ammonium tetrafluorogallate (space group No. 140) / r2SCAN+rVV10 / effective mass of conduction electrons within the a–b plane 0.52 m0 / effective electron mass in the c direction 0.53 m0
Sc₅Mg₂Ir₂In (space group No. 127) / DFT-r2SCAN / density of states at the Fermi level 0.77 per eV per atom
Ta₂Cr₄Zn₃C₃ (space group No. 15) / DFT-r2SCAN / absolute value of the spin moment μ_S at the Cr site (SOC included) 1.34 μ_B
Fr₂In₄O₇ (space group No. 162) / DFT-r2SCAN / m*_DOS (electrons) 0.22 m0 / N_c at room temperature 2.6e+18 cm⁻³ / E_CB2 − E_CB1 3.27 eV / hole effective mass m_h* 1.6 m0 / density of states effective mass of holes 5.7 m0 / effective valence band density of states (300 K) 3.5e+20 cm⁻³
Sr2MgNpS5 (space group Cmc21) / DFT-r2SCAN / electron mass parallel to the a-axis 3.1 m0 / effective electron mass in the c direction 26 m0 / electron m* (∥ b) 30 m0
Ta2Be3Al (space group P63/mmc) / DFT-r2SCAN / first-neighbor distance r(Be–Be) 2.19 Å / shortest Be–Al distance 2.42 Å / shortest Ta–Be distance 2.73 Å
Ba₂CuAgAs₂ (space group No. 187) / r2SCAN+rVV10 / 11 component of the elastic stiffness tensor in Voigt notation 117 GPa / 12 component of the elastic stiffness tensor in Voigt notation 39.9 GPa / 13 component of the elastic stiffness tensor in Voigt notation 30.2 GPa / 33 component of the elastic stiffness tensor in Voigt notation 81.9 GPa / 44 component of the elastic stiffness tensor in Voigt notation 33.8 GPa
CaRu2Sb2 (space group I4/mmm) / DFT-r2SCAN / bandgap calculated with spin–orbit coupling (SOC) 0.00 eV
Bi(SeO₃)Br (space group No. 19) / DFT-r2SCAN / volume 19.5 Å³ per atom
EuPd₃Al₂ (space group No. 191) / DFT-r2SCAN / C_abs/V of a small sphere in water (400–700 nm) 28 μm²/μm³ / C_abs/V of a small sphere in water (700–1350 nm) 4.3 μm²/μm³
Ta₄Ir₅Al (space group No. 47) / DFT-r2SCAN / density of states at the Fermi level with spin-orbit coupling 0.65 per eV per atom / cohesive energy with SOC 7.24 eV/atom
LiSO₃Br (space group No. 12) / r2SCAN+rVV10 / convex hull distance ΔE_hull 23 meV/atom / energy of cohesion 3.95 eV/atom / crystal density 2.72 g/cm3